As dangling bond (backed by two Ga and one As) with added F near the interface of Al2O3 on As-terminated GaAs(001), 1.2 Å into the GaAs from interface 2, the lower As-terminated (001) face of GaAs against Al2O3 / HISS (remark: one site in one model; a metastable level in HSE06; a lower structure may be missing; the passivant doesn't stay bonded at the defect; the defect moves or rebonds away from this site; its depth differs with its charge; the same calculation in HSE06 missed its lab check) / (-1/-2) charge transition level above the VBM of GaAs: 0.03 eV
interstitial H in the near-interface region of the HfO2/GaAs(110) system, 0.0 Å into the GaAs from interface 2, the lower (110) face of GaAs against HfO2, bonded to 1 H at charge +1, bonded to 1 Hf at charge -1 / DFT-r2SCAN (remark: one site in one model; one charge is only metastable; the defect moves or rebonds away from this site; the same calculation in HSE06 missed its lab check) / (+1/0) charge transition level above the VBM of GaAs: 0.97 eV